DFT results

Tl3TaSe4 [I-43m] was studied in r2SCAN+rVV10, where its magnetic moment equals 0.00 μB/atom. a Fe3ZrGe2(0001) slab [No. 194] was studied in r2SCAN, where its WF equals 2.63 eV. Co3FeZr2 [No. 166] was studied in r2SCAN, where its ΔE_f equals -0.22 eV atom⁻¹. Within AFQMC on cohesion (with the RPA's size correction), AlGeO3 [P-31m] is found to have an AFQMC cohesive energy of 5.689 eV atom⁻¹ and a fraction of the cohesive energy due to electron correlation of 35 %. Ba5OS4 [No. 166] was studied in r2SCAN, where its magnetic moment equals 0.00 μB/atom. Within r2SCAN+rVV10, Li2MgBr4 [Cmmm] is found to have a magnetic moment of 0.00 μB/atom. Within r2SCAN+rVV10, a BeHgTe2(102) slab [No. 122] is found to have an E_surf of 0.39 J/m². Within HSE06, PdBaS2 [No. 63] is found to have a magnetic moment of 0.00 μB/atom.